First-principles data

tetragonal CaMgPdGe2 [I-4m2]; r²SCAN; cell volume per atom 19.5 A^3/atom
monoclinic CaZn2Sn2 [C2/m]; r²SCAN; cell volume per atom 23.5 A^3/atom
BaSb2P [C2/m]; r²SCAN+rVV10; cell volume per atom 32.0 A^3/atom
monoclinic Na2PrHoSe4 [P2/m]; r²SCAN+rVV10; cell volume per atom 26.1 A^3/atom
orthorhombic Nb5Ge [Cmmm]; r²SCAN; cell volume per atom 17.5 A^3/atom
tetragonal KTl4Np3O12 [I4/mmm]; r²SCAN+U; cell volume per atom 16.8 A^3/atom
BaCuGe2 [R-3m]; r²SCAN; cell volume per atom 22.9 A^3/atom
monoclinic Li2CuHgF6 [P21/c]; r²SCAN+U; cell volume per atom 11.5 A^3/atom